Calculated properties

- SiC (No. 39): r²SCAN CBM effective mass 0.38 mₑ; vs measured: SiC (α, P63mc): electron mass 0.6 m_e (averaged effective mass)
- KBaBi(BO3)2 (No. 12): r²SCAN+rVV10 CBM effective mass 0.72 mₑ
- KLaS2 (No. 166): r²SCAN+rVV10, without spin-orbit coupling, over all directions CBM effective mass 0.69 mₑ
- BN (R3m): r²SCAN+rVV10, without spin-orbit coupling, over all directions CBM effective mass 0.49 mₑ
- Mg7Cd8SnSi16P32 (No. 3): r²SCAN, without spin-orbit coupling, over all directions CBM effective mass 0.42 mₑ
- rock-salt SrO (Fm-3m): HSE06 with spin-orbit coupling where it matters, over all directions CBM effective mass 0.52 mₑ; vs measured: electron mass 0.77 m_e (polaron, Hall mobility)
- Be2Ga5P5Se2 (Imm2): r²SCAN, without spin-orbit coupling, over all directions CBM effective mass 0.45 mₑ
- TlGa(SO4)2F2 (No. 14): r²SCAN+rVV10 CBM effective mass 1.14 mₑ
- Rh2Ge3Te3 (No. 148): r²SCAN+rVV10, without spin-orbit coupling, over all directions CBM effective mass 1.02 mₑ
- La4O4SeS2 (No. 38): r²SCAN+rVV10 CBM effective mass 0.45 mₑ
- spinel MgGa2O4 (No. 227): HSE06 with spin-orbit coupling where it matters, over all directions CBM effective mass 0.31 mₑ
- Cs2Rb3Na2Ag8V5O20 (No. 5): r²SCAN+rVV10 CBM effective mass 1.39 mₑ
- ordered Mg0.75Zn0.25O (No. 51): HSE06 with spin-orbit coupling where it matters, over all directions CBM effective mass 0.34 mₑ
- Ag16Hg7PdGe8S32 (No. 1): r²SCAN, without spin-orbit coupling, over all directions CBM effective mass 5.69 mₑ
- RbAg2VO4 (No. 121): r²SCAN+rVV10 CBM effective mass 1.02 mₑ
- SrAu2SnSe4 (No. 23): r²SCAN CBM effective mass 0.57 mₑ
- Ga3Al2O6(AsO4) (No. 148): r²SCAN+rVV10 CBM effective mass 0.41 mₑ
- Bi2MgO4 (No. 135): r²SCAN CBM effective mass 1.31 mₑ
- Ba3As2S6 (No. 161): r²SCAN, over all directions CBM effective mass 2.19 mₑ
- Ga(OH)2F (No. 2), carriers: electrons: HSE06 with spin-orbit coupling where it matters, over all directions CBM effective mass 0.43 mₑ
- ScSbO4 (No. 113): r²SCAN+rVV10 CBM effective mass 0.46 mₑ